Relaxed structures from a DFT study of the aqueous equilibrium [Ti(PO4)(OH)3(H2O)]²⁻ + H3PO4 ⇌ [Ti(HPO4)2(OH)2(H2O)]²⁻ + H2O; ligand, in any protonation state: phosphate

They can include metastable forms and fragments. Learned potentials proposed many of the starting structures.

A dissolved species (6 H, 11 O, 2 P and 1 Ti atoms, charge -2, singlet), relaxed in B3LYP-D4 in a continuum of water:
20
pbc="F F F"
Ti 0.264 -0.67 0.986
O -1.213 0.658 0.348
P -2.284 -0.445 0.087
O -1.494 -1.654 0.676
O -3.658 -0.207 0.593
O -2.367 -0.659 -1.502
O 1.514 0.714 0.612
P 1.663 1.891 -0.436
O 2.837 2.762 -0.119
O 1.61 1.284 -1.828
O 0.331 2.777 -0.2
O 0.368 -0.94 -1.345
O 1.254 -2.207 1.044
O 0.117 -0.39 2.787
H -1.454 -0.819 -1.838
H 0.877 -0.132 -1.68
H -0.448 2.178 -0.085
H 0.869 -1.721 -1.623
H 1.321 -2.902 0.373
H -0.108 0.482 3.149

A dissolved species (4 H, 10 O, 2 P and 1 Ti atoms, charge -2, singlet), relaxed in B3LYP-D4 in a continuum of water:
17
pbc="F F F"
Ti 0.498 -1.083 -0.077
O -1.482 -0.139 0.032
P -1.451 0.196 -1.48
O -0.187 -0.643 -1.891
O -2.679 -0.022 -2.284
O -1.024 1.74 -1.622
O 1.073 1.034 0.031
P 0.879 1.051 1.567
O 1.887 1.747 2.405
O -0.56 1.706 1.864
O 0.711 -0.493 1.81
O 2.165 -1.586 -0.614
O -0.188 -2.726 0.31
H -0.208 1.878 -1.083
H -1.224 1.238 1.303
H 2.828 -1.004 -1.017
H -1.038 -2.896 0.745

A dissolved species (6 H, 11 O, 2 P and 1 Ti atoms, charge -2, singlet), relaxed in B3LYP-D4 in a continuum of water:
20
pbc="F F F"
Ti 0.288 -0.693 0.791
O -1.272 0.757 0.321
P -2.3 -0.367 0.018
O -1.512 -1.573 0.637
O -3.702 -0.179 0.466
O -2.283 -0.595 -1.57
O 1.484 0.831 0.611
P 1.582 1.978 -0.436
O 2.733 2.898 -0.276
O 1.565 1.27 -1.841
O 0.22 2.8 -0.306
O 0.357 -0.824 -1.308
O 1.362 -2.206 0.759
O 0.2 -0.529 2.629
H -1.32 -0.728 -1.808
H 1.061 0.334 -1.749
H -0.539 2.169 -0.14
H 0.793 -1.631 -1.618
H 1.595 -2.594 1.617
H -0.312 -1.118 3.203

A dissolved species (8 H, 12 O, 2 P and 1 Ti atoms, charge -2, singlet), relaxed in B3LYP-D4 in a continuum of water:
23
pbc="F F F"
Ti -0.669 -0.717 0.063
O -1.986 0.681 -0.072
P -2.173 2.192 0.29
O -1.488 2.48 1.612
O -1.289 2.868 -0.913
O -3.599 2.63 0.159
O 1.056 -1.586 0.249
P 2.154 -1.855 -0.847
O 3.233 -2.818 -0.125
O 1.566 -2.669 -1.971
O 2.811 -0.543 -1.219
O -0.194 0.231 2.029
O -0.893 -1.423 -1.6
O 0.668 0.901 -0.569
O -1.687 -1.91 1.043
H -1.252 3.837 -0.866
H 3.764 -2.366 0.552
H -0.617 1.145 2.004
H 0.755 0.377 2.158
H -0.152 -1.981 -1.945
H 1.528 0.588 -0.956
H 0.306 1.661 -1.058
H -1.844 -1.722 1.982

A dissolved species (4 H, 10 O, 2 P and 1 Ti atoms, charge -2, singlet), relaxed in B3LYP-D4 in a continuum of water:
17
pbc="F F F"
Ti -0.84 1.095 -0.117
O 1.055 0.46 -0.726
P 0.52 -0.451 -1.878
O -0.998 -0.05 -1.731
O 0.683 -1.96 -1.43
O 1.108 -0.269 -3.229
O 0.104 -2.238 1.069
P 0.296 -1.041 1.979
O -0.658 0.131 1.462
O 1.776 -0.441 1.744
O 0.117 -1.253 3.444
O -2.63 1.419 -0.195
O -0.227 2.812 0.023
H 0.445 -2.114 -0.444
H 1.848 -0.112 0.816
H -3.322 1.015 -0.741
H 0.724 2.997 -0.046

A dissolved species (8 H, 12 O, 2 P and 1 Ti atoms, charge -2, singlet), relaxed in B3LYP-D4 in a continuum of water:
23
pbc="F F F"
Ti -0.503 0.359 -0.747
O 0.325 -0.924 0.58
P -0.274 -2.188 1.31
O 0.775 -2.964 2.045
O -0.798 -3.111 0.088
O -1.477 -1.73 2.124
O 2.463 3.054 1.438
P 1.968 1.828 0.768
O 0.499 1.789 0.327
O 2.182 0.566 1.723
O 2.833 1.54 -0.545
O -2 0.468 0.85
O 0.976 0.202 -1.911
O -1.445 1.708 -1.598
O -1.523 -1.057 -1.488
H 1.562 -0.162 1.429
H 2.295 0.992 -1.189
H -2.917 0.53 0.543
H -1.935 -0.358 1.433
H 0.885 0.592 -2.795
H -1.301 2.632 -1.342
H -1.188 -2.52 -0.612
H -1.402 -1.247 -2.432

A dissolved species (4 H, 10 O, 2 P and 1 Ti atoms, charge -2, singlet), relaxed in B3LYP-D4 in a continuum of water:
17
pbc="F F F"
Ti 0.506 -1.255 -0.676
O -0.333 0.02 -1.793
P -1.468 1.078 -1.46
O -0.887 2.148 -0.553
O -2.554 0.218 -0.622
O -2.147 1.564 -2.699
O 1.774 -0.25 0.361
P 1.565 0.66 1.61
O 2.768 0.863 2.45
O 0.406 -0.041 2.457
O 1.008 2.035 1.101
O -0.67 -1.599 0.472
O 1.177 -2.737 -1.553
H -2.113 -0.437 -0.032
H -0.16 -0.636 1.896
H 0.221 2.019 0.416
H 0.906 -3.65 -1.375

A dissolved species (6 H, 11 O, 2 P and 1 Ti atoms, charge -2, singlet), relaxed in B3LYP-D4 in a continuum of water:
20
pbc="F F F"
Ti 0.651 -0.756 0.988
O 0.519 -0.825 -3.378
P 0.797 0.075 -2.069
O 0.327 -0.844 -0.861
O 2.271 0.348 -1.922
O -0.132 1.252 -2.192
O -0.055 0.834 1.649
P -1.217 1.872 1.28
O -2.44 1.055 0.909
O -0.667 2.645 -0.009
O -1.359 2.881 2.375
O 0.902 -2.216 2.077
O 2.393 -0.306 0.733
O -1.534 -1.39 1.085
H 1.128 -1.578 -3.467
H -0.494 2.079 -0.824
H 0.133 -2.643 2.489
H 2.618 0.002 -0.183
H -2.037 -0.524 0.969
H -1.804 -1.962 0.351

A dissolved species with 12 outer waters (28 H, 22 O, 2 P and 1 Ti atoms, charge -2, singlet), relaxed in B3LYP-D4 in a continuum of water:
53
pbc="F F F"
Ti -0.346 -0.715 -0.451
O -2.066 0.42 0.407
P -2.3 1.189 -0.917
O -1.076 0.627 -1.736
O -3.623 0.988 -1.582
O -2.099 2.742 -0.712
O 0.766 0.82 0.625
P 0.534 0.135 1.999
O 1.682 0.097 2.95
O -0.678 0.89 2.717
O 0.001 -1.24 1.491
O 1.086 -1.148 -1.433
O -1.36 -2.189 -0.713
H -1.217 3.03 -0.299
H -1.429 0.941 2.076
H 1.786 -0.545 -1.813
H -2.053 -2.561 -0.088
O -3.107 -3.193 1.02
H -2.462 -3.339 1.751
H -3.594 -2.372 1.284
O 3.418 1.434 0.104
H 3.834 0.695 0.602
H 2.459 1.281 0.264
O -4.21 -0.767 1.653
H -4.914 -0.565 0.995
H -3.423 -0.307 1.277
O -5.857 -0.067 -0.486
H -5.062 0.353 -0.907
H -6.463 0.668 -0.307
O 2.864 0.595 -2.446
H 2.167 1.241 -2.724
H 3.204 0.942 -1.584
O -1.093 -3.273 2.935
H -0.497 -4.034 2.871
H -0.631 -2.544 2.455
O 3.085 2.576 2.845
H 2.589 1.749 3.02
H 3.347 2.467 1.913
O 0.2 3.418 0.302
H 0.498 2.49 0.483
H 0.108 3.829 1.175
O 0.743 2.22 -3.03
H 0.041 1.673 -2.605
H 0.5 2.262 -3.967
O 4.831 0.249 -4.341
H 4.136 0.405 -3.657
H 5.243 1.116 -4.474
O 4.084 -0.695 1.8
H 3.255 -0.472 2.285
H 4.798 -0.51 2.428
O -0.211 -4.359 -1.998
H -0.869 -5.064 -1.912
H -0.62 -3.585 -1.544

A dissolved species with 12 outer waters (28 H, 22 O, 2 P and 1 Ti atoms, charge -2, singlet), relaxed in B3LYP-D4 in a continuum of water:
53
pbc="F F F"
Ti 0.234 -0.625 0.158
O -1.689 0.374 -0.119
P -1.445 0.511 -1.636
O -0.221 -0.441 -1.793
O -2.593 0.256 -2.559
O -0.921 2.006 -1.909
O 0.976 1.423 -0.056
P 1.094 1.623 1.47
O 2.486 1.864 1.976
O 0.176 2.804 1.969
O 0.471 0.256 1.946
O 1.878 -1.322 -0.181
O -0.613 -2.096 0.783
H -0.158 2.164 -1.297
H -0.825 2.65 1.841
H 2.609 -0.835 -0.672
H -1.447 -2.096 1.335
O 3.924 -0.1 -1.367
H 4.648 -0.548 -0.873
H 3.952 0.82 -1.008
O 4.124 2.393 -0.163
H 5.035 2.491 0.152
H 3.585 2.239 0.652
O -1.245 -3.802 -1.392
H -1.819 -3.292 -2.01
H -1.104 -3.206 -0.625
O -2.342 2.233 1.704
H -2.217 1.594 0.956
H -2.374 1.645 2.488
O -1.743 0.203 3.558
H -0.872 0.21 3.09
H -1.54 0.239 4.504
O 1.52 -3.607 -1.899
H 0.547 -3.723 -1.819
H 1.704 -2.843 -1.315
O -3.107 3.885 -1.467
H -2.281 3.376 -1.572
H -3.796 3.241 -1.743
O -2.815 -1.964 2.3
H -2.905 -2.725 2.893
H -2.509 -1.219 2.875
O -2.878 -2.41 -3.177
H -3.808 -2.644 -3.04
H -2.824 -1.446 -2.966
O -4.836 1.813 -2.293
H -5.192 1.968 -3.18
H -4.063 1.213 -2.43
O 5.744 -1.222 0.44
H 6.486 -0.627 0.624
H 5.065 -1.012 1.13
O 3.609 -0.754 2.105
H 2.971 -1.125 1.463
H 3.343 0.191 2.148

A dissolved species with 12 outer waters (30 H, 23 O, 2 P and 1 Ti atoms, charge -2, singlet), relaxed in B3LYP-D4 in a continuum of water:
56
pbc="F F F"
Ti 0.682 -1.107 0.501
O -0.946 0.285 0.676
P -2.025 -0.763 0.299
O -1.13 -2.04 0.319
O -3.269 -0.803 1.117
O -2.442 -0.492 -1.225
O 1.794 0.42 0.266
P 1.751 1.822 -0.431
O 2.901 2.684 0.019
O 1.604 1.622 -1.928
O 0.409 2.509 0.144
O 0.173 -0.639 -1.792
O 1.626 -2.521 -0.192
O 1.007 -1.345 2.237
H -1.601 -0.451 -1.754
H 0.705 0.157 -2.062
H -0.311 1.839 0.263
H 0.438 -1.401 -2.354
H 1.471 -2.852 -1.106
H 1.201 -0.573 2.86
O 2.992 -4.274 1.427
H 2.504 -3.656 0.831
H 3.39 -4.924 0.83
O 0.276 5.329 -0.395
H 0.168 4.384 -0.172
H 1.191 5.364 -0.755
O -3.89 -2.65 -2.347
H -3.462 -1.803 -2.103
H -4.289 -2.503 -3.218
O -1.544 -4.012 -1.59
H -2.368 -3.677 -2.004
H -1.395 -3.379 -0.851
O -1.181 1.499 3.205
H -1.086 1.158 2.29
H -1.832 0.873 3.596
O -5.202 -2.648 0.2
H -4.572 -2.002 0.586
H -4.887 -2.742 -0.721
O 2.918 5.086 -1.374
H 2.697 4.712 -2.257
H 3.013 4.277 -0.819
O -3.101 -0.435 3.842
H -3.183 -0.636 2.879
H -2.708 -1.232 4.229
O 0.731 -3.125 -2.733
H -0.127 -3.555 -2.47
H 1.057 -3.588 -3.519
O 1.386 0.725 3.817
H 0.474 1.088 3.692
H 1.992 1.388 3.405
O 2.105 3.653 -3.643
H 1.927 2.876 -3.049
H 2.831 3.369 -4.217
O 3.144 2.583 2.735
H 3.072 2.658 1.749
H 2.918 3.465 3.068

A dissolved species with 12 outer waters (30 H, 23 O, 2 P and 1 Ti atoms, charge -2, singlet), relaxed in B3LYP-D4 in a continuum of water:
56
pbc="F F F"
Ti -0.786 -0.491 0.651
O -2.414 0.605 -0.166
P -3.377 -0.607 -0.114
O -2.454 -1.61 0.648
O -4.723 -0.377 0.485
O -3.569 -1.161 -1.602
O 0.316 0.896 -0.034
P 0.276 1.927 -1.219
O 1.395 2.925 -1.093
O 0.22 1.145 -2.525
O -1.098 2.729 -1.024
O -0.789 -1.188 -1.579
O 0.395 -1.881 0.908
O -0.92 0.156 2.348
H -2.674 -1.341 -1.974
H -0.368 -0.456 -2.095
H -1.822 2.094 -0.785
H -0.223 -1.991 -1.681
H 0.614 -2.516 0.185
H -0.648 1.107 2.536
O 0.851 -3.332 -1.367
H 0.604 -4.248 -1.558
H 1.717 -3.159 -1.83
O -0.205 2.653 2.829
H 0.671 2.849 2.396
H -0.061 2.8 3.776
O 2.725 0 -2.987
H 3.227 0.525 -2.318
H 1.803 0.336 -2.892
O -7.032 -0.917 -0.909
H -6.743 -1.202 -1.788
H -6.194 -0.729 -0.425
O 2.582 -1.359 2.405
H 1.817 -1.59 1.814
H 3.156 -2.14 2.405
O 3.144 -2.618 -2.548
H 2.981 -1.652 -2.733
H 3.301 -3.022 -3.415
O -3.669 0.309 3.223
H -4.16 0.111 2.404
H -2.728 0.235 2.958
O 0.606 -0.976 4.428
H -0.024 -0.621 3.764
H 1.4 -1.16 3.887
O -2.231 1.098 -3.828
H -2.821 0.681 -3.182
H -1.361 1.138 -3.367
O 2.125 3.184 1.57
H 2.714 2.401 1.657
H 1.862 3.174 0.62
O 3.872 1.684 -1.112
H 3.033 2.203 -1.125
H 3.912 1.337 -0.194
O 3.791 0.94 1.592
H 4.613 1.014 2.099
H 3.374 0.088 1.882
